Task: estimate the DD-PBE0 on HSE06 geometries result for the complex formed by substitutional Mg on the Al site and an Al-site vacancy in wurtzite aluminum nitride (P63mc) (charge 0, spin 1, about Cs symmetry, nucleus: N with 2 Al at 1.85 Å and 1 Mg at 2.02 Å, 3.5 Å from the atom with the most spin) (remark: the ground state is unsure; may be spin-contaminated).
Answer: ¹⁴N isotropic hyperfine coupling constant -9.13 MHz, dipolar hyperfine coupling T of ¹⁴N (A∥ = A_iso + 2T) -17.8 MHz, ¹⁴N quadrupole coupling constant e²qQ/h 6.66 MHz and ∫(ρ↑ − ρ↓) dV over the atom's Voronoi cell -0.803 electrons